compound	system	functional	maximum harmonic frequency ω<sub>max</sub> [cm-1]
aqueous [Ti(C<sub>4</sub>H<sub>5</sub>NO<sub>4</sub>)(OH)<sub>2</sub>(H<sub>2</sub>O)] complex	distorted octahedral, singlet, ligand bound by 1 amine N and 2 carboxyl O; ligand, in any protonation state: iminodiacetate	B3LYP-D4/C-PCM with no outer waters	3822
aqueous [Cd(C<sub>6</sub>H<sub>4</sub>O<sub>2</sub>)(H<sub>2</sub>O)<sub>3</sub>] complex	distorted square pyramidal, singlet, ligand bound by 2 phenolic O; ligand, in any protonation state: catecholate	B3LYP-D4/C-PCM with no outer waters	3827
aqueous species SbF<sub>2</sub>(OH)<sub>2</sub>⁻	seesaw geometry, singlet state	B3LYP-D4/C-PCM with no outer waters	3767
aqueous [RuF2(H2O)4]⁺	octahedral, doublet	B3LYP-D4/C-PCM with no outer waters	3792
aqueous [Zr(C2H5NO2)(OH)2(H2O)4]²⁺	distorted dodecahedral, singlet, ligand bound by 2 carboxyl O, protonated at amine N; ligand, in any protonation state: glycinate	B3LYP-D4/C-PCM with no outer waters	3827
MoO<sub>2</sub>Cl<sub>2</sub>(OH)²⁻ (aq)	trigonal bipyramidal, doublet	B3LYP-D4/C-PCM with no outer waters	3746
[CeCl2(H2O)7]⁺(aq)	capped square antiprismatic, doublet	B3LYP-D4/C-PCM with no outer waters	3828
aqueous species Pb(HO<sub>2</sub>)(H<sub>2</sub>O)<sub>4</sub>⁺	roughly square pyramidal, singlet, ligand bound by 1 O, protonated at O; ligand, in any protonation state: peroxide	B3LYP-D4/C-PCM with no outer waters	3840
aqueous species Ni(C<sub>5</sub>H<sub>7</sub>O<sub>2</sub>)(H<sub>2</sub>O)<sub>4</sub>⁺	octahedral, triplet, ligand bound by 2 carbonyl O; ligand, in any protonation state: acetylacetonate	B3LYP-D4/C-PCM with no outer waters	3829
aqueous [CrF<sub>5</sub>(OH)] complex	singlet octahedral complex	B3LYP-D4/C-PCM with no outer waters	3522
ZrF<sub>6</sub>²⁻ (aq)	singlet octahedral complex	B3LYP-D4/C-PCM with no outer waters	545
aqueous [VO(C<sub>6</sub>H<sub>5</sub>O<sub>2</sub>)(OH)<sub>2</sub>] complex	tetrahedral, singlet, ligand bound by 1 phenolic O, protonated at phenolic O; ligand, in any protonation state: catecholate	B3LYP-D4/C-PCM with no outer waters	3771